DFT results

With PBE0@PBE, we obtain for a sheet of As4Se3S3 (+4% uniaxial strain along a shortest lattice vector) (remark: doubtful) an EA of 2.97 eV.

With GGA-PBE, we obtain for a nanosheet of Cd1 S1 Se1 Sn1 an EA of 3.74 eV.

Calculations on a nanosheet of Ge1 Hg1 Te2 (+2.4% in-plane biaxial strain) with RPBE (remark: doubtful) yield an EA of 4.77 eV.

With rSCAN, we obtain for a nanosheet of S8 Sn3 Zr1 (+1.2% in-plane biaxial strain) an EA of 5.97 eV.

With r²SCAN, we obtain for a nanosheet of Hf2 S3 Se5 Sn2 an EA of 5.10 eV.

With HSE, we obtain for a sheet of CuI an EA of 2.28 eV.

With HSE06@PBE, we obtain for a nanosheet of Pt1 S2 Se2 Zr1 (+4.5% uniaxial strain along the shortest lattice vector, other dimensions fixed) (remark: doubtful) an EA of 5.09 eV.

Calculations on a nanosheet of Sb1 Sc1 Se3 with r²SCAN yield an EA of 4.93 eV.

Calculations on a sheet of Cd2SSe with r²SCAN (remark: doubtful) yield an EA of 4.37 eV.

With PBEsol+D3(BJ), we obtain for a nanosheet of CuInSe2 (copper indium selenide) an EA of 3.88 eV.

Calculations on a nanosheet of Ga1 In3 Se2 Te2 (+1% in-plane uniaxial strain perpendicular to the shortest lattice vector) with SCAN (remark: doubtful) yield an EA of 4.28 eV.

Calculations on a sheet of CdMnCl4 (+3.6% biaxial strain in its plane) with r²SCAN yield an EA of 3.91 eV.